{"compound": "beta-CuNa2O7P2", "method": "r2SCAN", "net moment [μB per atom]": 0.0}
{"compound": "gittinsite (CaO7Si2Zr)", "method": "r2SCAN", "static permittivity": 11}
{"compound": "As5Ba8F", "space_group": "I-4", "system": "holes", "method": "HSE06 with spin–orbit coupling", "Seebeck coefficient at 600 K (doping 1e+18 per cm³) [μV/K]": 607, "Seebeck coefficient at 600 K (doping 1e+19 per cm³) [μV/K]": 410, "Seebeck coefficient at 600 K (doping 1e+20 per cm³) [μV/K]": 222, "Seebeck coefficient at 600 K (doping 1e+21 per cm³) [μV/K]": 77}
{"compound": "C11b PdTi2", "method": "r2SCAN", "plasma energy [eV]": 4.6, "root mean square Fermi speed [×10⁶ m/s]": 0.48, "states of both spins at Fermi level [per eV per atom]": 0.57, "electron phonon coupling lambda": 0.30, "transport electron phonon coupling": 0.29, "phonon energy below which half of the transport coupling lies [meV]": 13}
{"compound": "CuPSr", "space_group": "P63/mmc", "method": "HSE06 with spin–orbit coupling", "undoped Seebeck coefficient (a, 300 K) [μV/K]": 236, "undoped Seebeck coefficient (a, 600 K) [μV/K]": 144, "undoped Seebeck coefficient (a, 900 K) [μV/K]": 112, "undoped Seebeck coefficient (c, 300 K) [μV/K]": 161, "undoped Seebeck coefficient (c, 600 K) [μV/K]": 42, "undoped Seebeck coefficient (c, 900 K) [μV/K]": -16}
{"compound": "Cu2O5Sr3", "space_group": "Immm", "method": "r2SCAN", "rms displacement at 298 K (O, a) [Å]": 0.097, "rms displacement at 298 K (O, b) [Å]": 0.077, "rms displacement at 298 K (O, c) [Å]": 0.074}
{"compound": "Br9Fr3In2", "space_group": "R-3c", "method": "r2SCAN+rVV10", "nearest neighbours (In–Br) [Å]": 2.60, "nearest neighbours (Fr–Br) [Å]": 3.82}
{"compound": "BaFe3O12P3", "space_group": "Imma", "method": "r2SCAN+U", "rms displacement along one axis at 298 K (Ba) [Å]": 0.090, "rms displacement along one axis at 298 K (Fe) [Å]": 0.076, "rms displacement along one axis at 298 K (P) [Å]": 0.065, "rms displacement along one axis at 298 K (O) [Å]": 0.085}